Simulation summary

At the DFT (r2SCAN) level, Mg-for-Si substitution at the (113) twin boundary of C54-TiSi₂ (areal solute density 1.4 atoms/nm², lattice parameters ordered a < b < c) (remark: not checked against measurements) shows a ΔE_seg, most stable site, referenced to the like site in bulk TiSi₂ (negative for binding) of -1.62 eV.